First-principles data

Crystal; System; Functional; Internuclear distance of the scissile Ge–Ge bond to the leaving group [angstrom]; abs(ν_imag) [cm⁻¹]; Length of the partially formed Ge-O bond [angstrom]; ∠(forming bond, bond to LG) [°]
the first transition state in the aqueous cleavage of the Ge-Ge bond of Ge(GeH3)2(OH)-GeH3 (a cluster model of germanium) by water (helped by H3PO4); "3 further explicit waters, etchant at 1 mol/L, direct path with no adduct; at this point: Ge-O forms, Ge-Ge breaks and 2 H transfers"; B3LYP-D4/C-PCM; 3.421; 52; 1.849; 162
first transition state in the aqueous cleavage of the Ge-Ge bond of Ge(GeH3)(OH)2-GeH3 (a cluster model of germanium) by OH⁻; "no further explicit waters, etchant at 1 mol/L, associative path; at this point: Ge-O forms and H transfer"; B3LYP-D4/C-PCM; 2.438; 96; 2.663; 83